First-principles data

Task: estimate the LDA result for a (0 1 0) slab of YSc₂N₃ in No. 71 (film 9.3 angstroms in thickness) (remark: doubtful: it includes the strain energy of another functional's geometry).
Answer: surface energy per unit area 1.34 J/m^2

Q: What does r2SCAN give for a (1 0 0) slab of HfTa₄C₅ in No. 12 (film 4.6 angstroms in thickness) (remark: doubtful: it includes the strain energy of another functional's geometry)?
A: The surface energy per unit area is 3.95 J/m^2.

Task: estimate the PBEsol result for a (101̄0) slab of 2H-LiNbS₂ in No. 194 (film 11.5 angstroms in thickness).
Answer: surface energy per unit area 1.61 J/m^2

Q: What does PBEsol give for a (0 1 0) slab of ordered Sb₂Se₁.₅Te₁.₅ in No. 12 (film 4.1 angstroms in thickness)?
A: The surface energy per unit area is 0.24 J/m^2.

Task: estimate the PBE result for the (100) surface of NbWMo in Fmm2 (7.9 Å film) (remark: doubtful: it includes the strain energy of another functional's geometry).
Answer: surface energy per unit area 3.42 J/m^2

Q: What does PBE give for the (010) surface of ZrTiSi4 in Amm2 (7.2 Å film) (remark: doubtful: it includes the strain energy of another functional's geometry)?
A: The surface energy per unit area is 1.92 J/m^2.

Q: What does PBEsol give for a (0 1 0) slab of VNbO₄ in No. 14 (film 9.4 angstroms in thickness)?
A: The surface energy per unit area is 0.99 J/m^2.

Q: What does PET-OMat-S (machine-learned potential) give for a (0 1 0) slab of Ca₂PtZn in No. 38 (film 4.2 angstroms in thickness)?
A: The surface energy per unit area is 0.58 J/m^2.

Q: What does r2SCAN give for the (10-11) surface of GeBi2Se2Te2 in R-3m (10.7 Å film) (remark: doubtful: it includes the strain energy of another functional's geometry)?
A: The surface energy per unit area is 0.09 J/m^2.

Task: estimate the PBEsol result for the (100) surface of LaIrGe3 in I4mm (8.9 Å film) (remark: doubtful: it includes the strain energy of another functional's geometry).
Answer: surface energy per unit area 1.17 J/m^2

Q: What does RPBE give for a (0 0 1) slab of α-cristobalite SiO₂ (film 8.9 angstroms in thickness) (remark: doubtful: it includes the strain energy of another functional's geometry)?
A: The surface energy per unit area is 1.81 J/m^2.
As measured, SiO2 (amorphous) has a mean surface energy of 0.259 J/m² (296 K, surface in air, HF solution calorimetry).

Task: estimate the PBE result for a (1 1 0) slab of NbRu₂Al in No. 123 (film 8.8 angstroms in thickness).
Answer: surface energy per unit area 2.21 J/m^2

Q: What does PBE give for the (10-10) surface of Na3LiI4 in R-3m (3.9 Å film)?
A: The surface energy per unit area is 0.17 J/m^2.

Q: What does PET-OMAD-S (machine-learned potential) give for a (112̄0) slab of CuPt-ordered GaAs₀.₅Sb₀.₅ (film 8.5 angstroms in thickness)?
A: The surface energy per unit area is 0.52 J/m^2.

Task: estimate the PBE+rVV10L result for a (1 0 0) slab of YNi₂B₂C in No. 139 (film 5.3 angstroms in thickness) (remark: doubtful: it includes the strain energy of another functional's geometry).
Answer: surface energy per unit area 2.42 J/m^2

Q: What does PBEsol give for the (11-20) surface of B2NP in P3m1 (7.2 Å film)?
A: The surface energy per unit area is 0.18 J/m^2.

Task: estimate the LDA result for a (1 1 0) slab of NbP in No. 109 (film 7.1 angstroms in thickness) (remark: doubtful: it includes the strain energy of another functional's geometry).
Answer: surface energy per unit area 2.62 J/m^2

Task: estimate the MACE-MPA-0 (machine-learned potential) result for a (1 0 0) slab of CsAg₃S₂ in No. 12 (film 7.3 angstroms in thickness).
Answer: surface energy per unit area 0.39 J/m^2

Task: estimate the PBE result for a (0 0 1) slab of IrTe₂ in No. 205 (film 13.1 angstroms in thickness).
Answer: surface energy per unit area 0.37 J/m^2

Task: estimate the PBEsol result for a (101̄0) slab of VMoO₂ in No. 164 (film 9.5 angstroms in thickness) (remark: doubtful: it includes the strain energy of another functional's geometry).
Answer: surface energy per unit area -0.40 J/m^2

Task: estimate the PBEsol result for the (101) surface of Zr2Ni in I4/mcm (4.0 Å film).
Answer: surface energy per unit area 1.93 J/m^2

Q: What does PBEsol give for the (010) surface of ZrTi2N3 in Immm (6.5 Å film)?
A: The surface energy per unit area is 1.47 J/m^2.

Task: estimate the PBEsol result for a (0 1 0) slab of Ag₂GeS₃ in No. 36 (film 7.0 angstroms in thickness) (remark: doubtful: it includes the strain energy of another functional's geometry).
Answer: surface energy per unit area 0.26 J/m^2

Task: estimate the r²SCAN+SOC result for the (11-20) surface of KYF4 in R-3m (10.1 Å film).
Answer: surface energy per unit area 0.51 J/m^2